Computed values

When monoclinic Zr3Ta2C5 (C2/m) is calculated with r2SCAN, the ρ is 9.48 g/cm^3, the energy relative to competing phases is 5 meV atom⁻¹, the cohesive energy E_c is 8.02 eV atom⁻¹ and the DOS at the Fermi level is 0.24 per eV per atom.
When rhombohedral Hf3NbC2N2 (R-3m) is calculated with r2SCAN, the ρ is 12.03 g/cm^3, the energy relative to competing phases is 13 meV atom⁻¹, the cohesive energy E_c is 7.74 eV atom⁻¹ and the DOS at the Fermi level is 0.27 per eV per atom.